Simulation summary

[r2SCAN+rVV10] LaIn5 (space group No. 71): degree of elongation of the equilibrium particle shape = 1.01, flatness of the Wulff construction = 1.013, fractional area of the dominant set of symmetry-equivalent faces on the Wulff polyhedron = 43 %, average surface energy γ_avg of the Wulff particle = 0.76 J m-2, formation energy E_f of 5 nm NPs = -0.239 eV/atom, sphericity (Wulff construction) = 0.95
[HSE06] ZrNbO4 (space group No. 12): calculated E_gap = 1.1 eV
[r2SCAN] FeCo4Al (space group No. 156): mass per unit volume = 7.76 g/cm3, formation energy with respect to competing phases = 35 meV per atom, cohesive energy E_c = 4.75 eV/atom, density of states at the Fermi level = 0.63 per eV per atom
[r2SCAN, of the electrons alone, at long wavelengths] Zn4Te3Se (space group P-43m): index of refraction (n) = 2.742, n_max − n_min = 0.000
[r2SCAN+rVV10] HfGeTe (space group No. 129), (001) facet: surface energy = 0.2 J m-2
[a fit to the RPA's screening (on r2SCAN's bands)] cristobalite-like GeSe2 (space group No. 122): range-separation parameter = 1.18 Å⁻¹
[r2SCAN] NiWO4 (space group No. 65): mass per unit volume = 7.98 g/cm3, cohesive energy E_c = 5.87 eV/atom
[r2SCAN] Li4PdSn (space group No. 63), (010) facet: vacuum work function = 2.9 eV
[r2SCAN] Zn2GaVN4 (space group No. 82): calculated minimum direct band gap = 2.29 eV
[HSE06 with spin-orbit coupling where it matters, at 300 K] MgCd2ZnTe4 (space group I-4): HSE06 hole DOS mass = 0.91 mₑ
[r2SCAN] TaMo6 (space group No. 139): net magnetization = 0.0 Bohr magnetons per atom
[r2SCAN] Ti3W13 (space group No. 221): bulk modulus B_0 = 277 GPa
[r2SCAN] CaSn(BO3)2 (space group R-3): single-particle level of the hole polaron measured from the VBM = 2.01 eV, self-trapping energy of the hole polaron = 0.747 eV
[r2SCANh] Cu16Zn7BeGe8S32 (space group No. 111): volume per atom = 18 Å^3/atom
[r2SCAN] TiNb3C3 (space group Pm-3m): formation energy per atom = -0.6 eV/atom
[PBE0] Sr7Mg16InO24 (space group No. 42) (remark: the magnetic order is undecided): largest atom-resolved magnetic moment = 0.15 μ_B, magnetisation μ_0M = 0.02 T